## Cl GB diffusion in fcc Rh (along the Σ7 (321)[-111] symmetric tilt GB)
RPBE results
remark: the same calculation in r2SCAN missed its lab check
segregation energy from the Rh lattice interior, most stable bulk site as reference (negative = stable segregation): -1.45 eV

## C interface diffusion at the Rh(111) ∥ Ti(0001) CSL interface, matched at 16:13 surface cells, rotated by 13.9°, Ti strained by 1.6% and 1.6%
RPBE results
remark: the same calculation in r2SCAN missed its lab check; an idealized interface; metastable, as the host can rebuild around the defect; the defect probably lies lower away from the interface
segregation energy from the Rh lattice interior, most stable bulk site as reference (negative = stable segregation): -0.44 eV

## B diffusion along the coincidence interface of Rh(111) with N-terminated wurtzite AlN(000-1), matched at 4:3 surface cells, rotated by 30°, AlN strained by -0.1% and -0.1%
RPBE results
remark: the same calculation in r2SCAN missed its lab check; an idealized interface
segregation energy from the Rh lattice interior, most stable bulk site as reference (negative = stable segregation): -0.35 eV

## N diffusion along the coincidence interface of Rh(111) with Si-terminated 3C-SiC(111), matched at 4:3 surface cells, rotated by 30°, SiC strained by 0.7% and 0.7%
GGA-PBEsol results
remark: the same calculation in r2SCAN missed its lab check; an idealized interface
segregation energy from the Rh lattice interior, most stable bulk site as reference (negative = stable segregation): -0.84 eV